Within ωB97M-V/C-PCM//B3LYP-D4, the aqueous-phase hydrolysis of the Si-O linkage by water in the Si(OSiH3)F2-OSiH3 cluster representing SiO2 (2 further explicit waters, in pure water, associative path) (remark: this method missed its lab check) is found to have a Gibbs energy barrier at 25 °C (largest rise from the reactants or any minimum reached first) of 63.9 kJ/mol and a log10 of the Eyring rate per bond in s⁻¹ (25 °C, in pure water) of 1.6. Within LC-ωPBE-D3(BJ)/SMD//B3LYP-D4, H3PO4-aided aqueous hydrolysis of Si-O in Si(C6H5)(OH)2-OSiH3, a cluster model of a low-κ film or a silane monolayer (3 further explicit waters, etchant at 1 mol/L, an alternative to the lowest path found, associative path) (remark: this method missed its lab check) is found to have a Gibbs energy barrier at 25 °C (largest rise from the reactants or any minimum reached first) of 80.5 kJ/mol. Within LC-ωPBE-D3(BJ)/SMD//B3LYP-D4, B–O scission by H3PO4(aq) + H3O⁺(aq) in borosilicate glass modeled as the B(OH)F–OSi(OH)3 cluster (3 further explicit waters, etchant at 1 mol/L, its parts already together, an alternative to the lowest path found, associative path) (remark: this method missed its lab check) is found to have a Gibbs energy barrier at 25 °C (largest rise from the reactants or any minimum reached first) of 62.3 kJ/mol. Within PBE0-D3(BJ)/SMD//B3LYP-D4, the aqueous oxidation of the Si-P bond of SiH2(OH)-PH2 (a cluster model of phosphorus-doped silicon) by H2O2 with HF (3 further explicit waters, etchant at 1 mol/L, its parts already together, an alternative to the lowest path found, multistep oxidation) (remark: this method missed its lab check) is found to have a Gibbs energy barrier at 25 °C (largest rise from the reactants or any minimum reached first) of 90.0 kJ/mol.